* ordered Hf0.5Ti0.5C [Pmmn, no. 59]: r2SCAN+SOC E_f -1.0 eV atom⁻¹
* MgRuGa [Pmmm, no. 47], (100) biaxial strain, ε = +0.8%: r2SCAN+rVV10 density of electronic states g(E) within roughly 0.2 eV on either side of the Fermi level 0.608 states/eV per atom, ⟨vF⟩ 4.499 10⁵ m/s, strain-induced change in total energy 0.974 meV atom⁻¹, average in-plane stress (σxx + σyy)/2 (tensile > 0) 0.966 GPa